When Bi2Sb2Se3STe2 (R3m) is calculated with PBE+D3(BJ), the electron band mass is 0.13 mₑ.
We ran r²SCAN+rVV10 on AgIn (P-6m2) (+2% biaxial strain in the (11-20) plane) and found that its DOS within ~0.2 eV of EF is 0.257 states/eV per atom and its ⟨vF⟩ is 12.36 10⁵ m/s.
We ran DFT (r2SCAN) on AgCoSi2 (Pmn21, No. 31) and found that its DOS within ~0.2 eV of EF is 0.372 states/eV per atom.
We ran DFT-PBEsol on VTiO4 (Pmn21, No. 31) and found that its length of lattice vector a is 2.874 angstrom, its lattice parameter b is 9.170 angstrom, its lattice parameter c is 4.568 angstrom, its theoretical density is 4.491 g/cm³, its ⟨dNN⟩ is 1.900 angstrom and its smallest first-neighbour distance of titanium is 1.916 angstrom.
When ordered Sn0.2Si0.8C (I-4m2, No. 119) (+1.5% (100) biaxial strain) is calculated with DFT-PBEsol, the elastic strain energy is 7.489 meV per atom and the mean in-plane stress σ∥ (positive = tensile) is 7.032 GPa.
When GeSi5N8 (Pm) (+3% biaxial strain in the (001) plane) is calculated with DFT-PBEsol, the electron band mass is 0.48 mₑ.
We ran DFT-PBE on ordered Na0.5Li0.5NbO3 (R3, No. 146) (-3% [0001] uniaxial strain) (remark: doubtful) and found that its electron band mass is 1.48 mₑ.
We ran DFT-PBE on a free-standing 2D crystal of MnF2 and found that its net magnetization is 1.67 Bohr magnetons per atom.
When Cs2Pb2Cl3Br3 (Pmm2) is calculated with SevenNet-l3i5 (machine-learned potential) (remark: without LO-TO splitting), the maximum zone-center phonon frequency (no LO-TO splitting) is 190 cm-1.
We ran DFT-PBEsol on tetragonal WO3 (P4/nmm, No. 129) (+1% [110] uniaxial strain) and found that its strain averaged over the two transverse directions is -0.176 %.
When Ca2Mg4SbBi3 (P3m1) is calculated with TASK, the calculated E_gap is 1.93 eV.
We ran hybrid DFT (HSE06) on Ta2NiO6 (P-1, No. 2) and found that its calculated E_gap is 4.09 eV.
When BeCd2S2Se (Imm2, No. 44) is calculated with DFT-PBEsol, the calculated minimum direct energy gap is 1.538 eV.
When ordered In0.75Ga0.25Se0.75S0.25 (P3m1, No. 156) (+1% (0001) biaxial strain) is calculated with PBE0@PBE, the calculated minimum direct energy gap is 1.492 eV.
We ran DFT (r2SCAN) on hcp Al (P63/mmc, No. 194) and found that its K0 is 89 GPa. Measurements on Al (fcc, Fm-3m) find a bulk modulus of 72.2 GPa (298 K).
We ran PBE+D3 on GaInAsBi (P3m1) and found that its volume per atom is 31.2 A^3/atom.
We ran GFN1-xTB (tight binding) on Ga4N3As (Amm2) (at 1.5 GPa) and found that its volume per atom is 15.2 A^3/atom.
When AlAgCu2 (Fm-3m, No. 225) is calculated with DFT (r2SCAN), the DOS within ~0.2 eV of EF is 0.253 states/eV per atom and the ⟨vF⟩ is 13.05 10⁵ m/s.
When Na2S (P42/mnm, No. 136) is calculated with PBE0@PBE, the calculated minimum direct energy gap is 3.668 eV.
When Ni2CoRu (F-43m, No. 216) (constrained to the MnCoNi2 lattice) is calculated with DFT (r2SCAN), the DOS within ~0.2 eV of EF is 0.863 states/eV per atom, the ⟨vF⟩ is 2.349 10⁵ m/s, the spin polarisation of the electronic states near the Fermi level is -55.29 % and the largest on-site spin moment is 2.063 μ_B.
When Hf2LaNaO6 (P4/mmm, No. 123) is calculated with DFT-PBE (remark: doubtful), the orientationally averaged effective hole mass (harmonic average) is 1.686 mₑ.
When MgFeCo2 (Fm-3m, No. 225) is calculated with SevenNet-0 (machine-learned potential), the polycrystalline longitudinal sound velocity is 5.937 km s⁻¹, the vt (polycrystal) is 2.739 km s⁻¹ and the θD from the mean sound velocity is 396.6 K.
We ran PBE+D3 on ZnSn2CuO4 (P4mm, No. 99) (at a pressure of 0.5 GPa) and found that its calculated E_gap is 0.00 eV.
We ran r²SCAN+D3(BJ) on ordered Ga0.2Al0.8Sb (I-4, No. 82) (remark: doubtful: it includes the strain energy of another functional's geometry) and found that its enthalpy of formation is -0.20 eV atom⁻¹.
When monoclinic AlNbO4 (C2/m) (+1% uniaxial strain along [001], other dimensions held) is calculated with DFT-PBEsol, the calculated minimum direct energy gap is 3.811 eV.
When WHfS2Te2 (P-6m2) is calculated with PBE+D3(BJ), the volume per atom is 21.3 A^3/atom.
When GaAlAsSb (P3m1) (+1% biaxial strain in the (0001) plane) is calculated with PBE+D4 (remark: doubtful: the gap is so narrow that the bands may be inverted), the electron band mass is 0.13 mₑ.
When VAlO4 (I-4m2, No. 119) (+1% (100) biaxial strain) is calculated with DFT-PBE, the elastic strain energy is 1.733 meV per atom and the mean in-plane stress σ∥ (positive = tensile) is 3.063 GPa.
When CdAu3 (Pm-3m, No. 221) (at a pressure of 6 GPa) is calculated with AM05, the lowest zone-center optical phonon frequency (negative if imaginary) is 86.53 cm-1.
When AuPt (P4/mmm, No. 123) is calculated with EAM (force field) (remark: doubtful: it relaxed to a cell whose proportions differ from the given one's by over 8%), the K0 is 216 GPa.
When Fe2Pt (P-3m1, No. 164) is calculated with DFT-PBE, the net magnetization is 1.93 Bohr magnetons per atom.
We ran r²SCAN+D3(BJ) on PbCa2 (Fm-3m, No. 225) (remark: doubtful: it includes the strain energy of another functional's geometry) and found that its enthalpy of formation is -0.72 eV atom⁻¹. In experiments on PbCa2 (Pnma), the formation enthalpy is -212 kJ/mol, or -0.733 eV/atom (298 K).